At the HSE06 + spin-orbit coupling level, valence-band holes in vacancy-ordered double perovskite cesium hexachlorozirconate shows a highest power factor over relaxation time (300 K) of 26 ×10¹⁰ W/(m K² s), a highest power factor over relaxation time (600 K) of 41 ×10¹⁰ W/(m K² s) and a highest power factor over relaxation time (900 K) of 46 ×10¹⁰ W/(m K² s). At the DFT (r2SCAN) level, Ru2TiSi in Fm-3m (at 600 K) shows a lattice thermal conductivity of 17 W/(m K), an isotopically pure lattice thermal conductivity of 19 W/(m K), a lattice thermal conductivity in 100 nm grains of 14 W/(m K), a lattice thermal diffusivity of 5.6 mm²/s, an isochoric heat capacity of 3.03 MJ/(m³ K) and a heat capacity weighted anharmonic linewidth percent of frequency of 0.74.